near-interface Al_Zr in an a-ZrO₂/a-Al₂O₃ stack, z = 0.7 Å into a-ZrO₂ (z = 0 at interface 1), bonding neighbors: 7 O / HISS (remark: one site in one model; shallow levels aren't counted; includes a wider rearrangement of the stack) / stable charge with the Fermi level at the VBM of amorphous ZrO2: 1 e / stable charge with the Fermi level at the CBM of amorphous ZrO2: -1 e